First-principles data

- Tm2NbCo2 [Immm]: r2SCAN G 39 GPa, modulus of elasticity 104 GPa